Computed values

Q: What does HSE06 on r2SCAN+rVV10 geometries give for a free-standing (110) film of 6 cation layers cut from tetragonal (P42/nmc) Hf0.5Zr0.5O2 (indexed on a 3.6 × 3.6 × 5.2 Å cell, Hf and Zr in alternate planes, with 2 HF taken up on each face per 26 Å² cell) (remark: not checked against measurements; it may have no barrier to the lower form; sensitive to the arrangement of H; only metastable; the k-mesh can miss a band edge)?
A: The electron affinity (from the bulk band edge, mean of both faces) is 2.36 eV.

Task: estimate the HSE06 on r2SCAN+rVV10 geometries result for a substrate-free ZrO₂ film with a thickness of 6 cation layers, cut parallel to the (001) plane of the polar Pca21 crystal (polar axis c, in-plane lattice relaxed, with areas as cut, with 1 × (OH⁻ added on the positive face and H⁺ added on the negative face) per 27 Å² cell) (remark: not checked against measurements; sensitive to the arrangement of H; the k-mesh can miss a band edge).
Answer: electron affinity (from the bulk band edge, polarization's positive face) 1.95 eV and electron affinity (from the bulk band edge, polarization's negative face) 1.89 eV

Task: estimate the one-shot HSE06 on r2SCAN+rVV10 orbitals and geometries result for a free-standing (001) slab of tetragonal (P42/nmc) HfO₂ with 8 cation layers (indexed on a 3.6 × 3.6 × 5.2 Å cell, bare) (remark: not checked against measurements; the k-mesh can miss a band edge).
Answer: electron affinity (from the bulk band edge, mean of both faces) 2.71 eV

Q: What does r2SCAN+rVV10 give for a free-standing (10-10) film of 6 cation layers cut from α (corundum, R-3c) Al2O3 (indexed on a 4.8 × 4.8 × 13.0 Å cell, bare) (remark: not checked against measurements; the k-mesh can miss a band edge)?
A: The electron affinity (from the bulk band edge, mean of both faces) is 0.87 eV.